First-principles data

[r²SCAN] La3Al2Sn4 (C2/m): R at λ = 450 nm = 47 %, R at λ = 550 nm = 45 %, R at λ = 633 nm = 47 %, R at λ = 650 nm = 48 %
[r²SCAN] Sc2ZrIr9 (P4/mmm): R at λ = 450 nm = 46 %, R at λ = 550 nm = 61 %, R at λ = 633 nm = 63 %, R at λ = 650 nm = 63 %
[r²SCAN] Y2Au3Al4Si2 (Cmmm): R at λ = 450 nm = 43 %, R at λ = 550 nm = 47 %, R at λ = 633 nm = 53 %, R at λ = 650 nm = 55 %
[r²SCAN] La2MgIr3Sn4 (P-4m2): R at λ = 450 nm = 39 %, R at λ = 550 nm = 44 %, R at λ = 633 nm = 45 %, R at λ = 650 nm = 46 %
[r²SCAN] ScFePH (P4/nmm): R at λ = 450 nm = 38 %, R at λ = 550 nm = 49 %, R at λ = 633 nm = 50 %, R at λ = 650 nm = 50 %
[r²SCAN] Y6Ru5Ag (Immm): R at λ = 450 nm = 40 %, R at λ = 550 nm = 45 %, R at λ = 633 nm = 54 %, R at λ = 650 nm = 55 %
[r²SCAN] Ba2Rh6SnAs (R-3): R at λ = 450 nm = 54 %, R at λ = 550 nm = 54 %, R at λ = 633 nm = 57 %, R at λ = 650 nm = 58 %
[r²SCAN] ZrTi5N6 (C2/m): R at λ = 450 nm = 17 %, R at λ = 550 nm = 73 %, R at λ = 633 nm = 86 %, R at λ = 650 nm = 87 %
[r²SCAN] Rh5In6 (Immm): R at λ = 450 nm = 42 %, R at λ = 550 nm = 48 %, R at λ = 633 nm = 51 %, R at λ = 650 nm = 52 %
[r²SCAN] La2Cu3ZnGe4 (P-4m2): R at λ = 450 nm = 52 %, R at λ = 550 nm = 52 %, R at λ = 633 nm = 52 %, R at λ = 650 nm = 51 %
[r²SCAN] La2Zn4InAl3 (P-4m2): R at λ = 450 nm = 59 %, R at λ = 550 nm = 58 %, R at λ = 633 nm = 57 %, R at λ = 650 nm = 57 %
[r²SCAN] Sc2Ir5GaSi2 (P4/mbm): R at λ = 450 nm = 45 %, R at λ = 550 nm = 52 %, R at λ = 633 nm = 56 %, R at λ = 650 nm = 57 %
[r²SCAN] Y2Pt5B (Cm): R at λ = 450 nm = 50 %, R at λ = 550 nm = 54 %, R at λ = 633 nm = 55 %, R at λ = 650 nm = 55 %
[r²SCAN] YCu2Zn2 (P4/nmm): R at λ = 450 nm = 44 %, R at λ = 550 nm = 74 %, R at λ = 633 nm = 81 %, R at λ = 650 nm = 81 %
[r²SCAN] Mn7AuN2 (P4/mmm): R at λ = 450 nm = 45 %, R at λ = 550 nm = 46 %, R at λ = 633 nm = 45 %, R at λ = 650 nm = 46 %
[r²SCAN] Hf2TiN (Immm): R at λ = 450 nm = 46 %, R at λ = 550 nm = 54 %, R at λ = 633 nm = 55 %, R at λ = 650 nm = 54 %